DFT results

C14H15N3O4 (P-1, No. 2) by r²SCAN+rVV10 => avg. Bader charge (C) 0.34 e, avg. Bader charge (H) 0.21 e, avg. Bader charge (O) -1.22 e, avg. Bader charge (N) -1.01 e
C13H22SSi2 (P-1, No. 2) by r²SCAN+rVV10 shifted to the HSE06 gap => refractive index at 589 nm in a direction 23° from the a axis 1.59, n(589 nm) at 36° from the b axis 1.72, principal refractive index at 589 nm (axis inclined 20° to c) 2.24
MgCrN2 (P63/mmc, No. 194) by r²SCAN => electron eff. mass (ab plane) 1.3 m0, electron effective mass along the c axis 34 m0
Mn4GaGeC2 (P-6m2, No. 187) by r²SCAN => magnetic moment 0.59 Bohr magnetons per atom
CoTiTaO6 (P42nm) by r²SCAN+U => nearest-neighbour bond length d(Co–O) 1.92 Å, nearest-neighbour bond length d(Ti–O) 1.93 Å, nearest-neighbour bond length d(Ta–O) 1.97 Å
Mn2CrGeSe6 (R3) by r²SCAN => logarithmic volume derivative of the magnetic moment 0.65, bulk modulus −V(∂P/∂V) 68.6 GPa
CaNiCu2 (R3m) by r²SCAN => nearest-neighbour bond length d(Ni–Cu) 2.37 Å, Cu–Cu nearest-neighbor distance 2.40 Å, nearest-neighbour bond length d(Ca–Ni) 2.73 Å
LaBiSb (Cmcm, No. 63) by r²SCAN+rVV10 => resistivity–mean free path product along the worst axis 46.6 ×10⁻¹⁶ Ω m²